Ca3Co4Si4 in I-42m, #121, Sb atom occupying a Si lattice site, substitution level 1/12
functional: HISS
average DOS within approximately ±0.4 eV of the Fermi level: 0.378 states/eV per atom

C54 TiSi2 in Fddd, #70, Mg atom occupying a Ti lattice site, substitution level 1/12
functional: HSE06
average DOS within approximately ±0.4 eV of the Fermi level: 0.293 states/eV per atom

double perovskite Ba2LiOsO6
functional: TM
average DOS within approximately ±0.4 eV of the Fermi level: 0.550 states/eV per atom

SrMg4Y3 in P4/mmm, #123, Li atom occupying a Mg lattice site, substitution level 1/16
functional: HSE06
average DOS within approximately ±0.4 eV of the Fermi level: 0.797 states/eV per atom

Co2AlSi2 in P-3m1, Au substituting for Al, 1 in 6
functional: r2SCAN+rVV10
average DOS within approximately ±0.4 eV of the Fermi level: 0.370 states/eV per atom

U2Cu2As3O in P4/nmm, #129, Si atom occupying an As lattice site (site 3 of 3), dopant: Si, 16.7%
functional: PBEsol
average DOS within approximately ±0.4 eV of the Fermi level: 1.350 states/eV per atom
degree of spin polarisation around EF: 78.59 %
net spin magnetisation per cell: 7.643 μ_B
highest spin moment of any atom: 1.691 μ_B

Y5Al3C4 in P4/mbm, #127, P atom occupying a C lattice site (next to 1 Al), substitution level 1/16
functional: HSE06
average DOS within approximately ±0.4 eV of the Fermi level: 0.230 states/eV per atom

ordered Sr0.7Ca0.3 in C2/m, #12, Sc atom occupying a Sr lattice site (site 3 of 4), dopant: Sc, 14.3%
functional: vdW-DF-C09
average DOS within approximately ±0.4 eV of the Fermi level: 1.409 states/eV per atom

Co2Zr3Si4 in C2/m, Hf substituting for Zr (13-fold site), 1 in 9
functional: HSE06
average DOS within approximately ±0.4 eV of the Fermi level: 0.405 states/eV per atom

HfRhP in P31m, #157, neutral vacancy on the P sublattice (next to 3 Hf and 6 Rh), 27-atom host supercell
functional: PBEsol
average DOS within approximately ±0.4 eV of the Fermi level: 0.482 states/eV per atom

HfPd8Al2 in Immm, #71
functional: HSEsol
average DOS within approximately ±0.4 eV of the Fermi level: 0.261 states/eV per atom

Zr2Te in C2/m, #12
functional: HSEsol
average DOS within approximately ±0.4 eV of the Fermi level: 0.546 states/eV per atom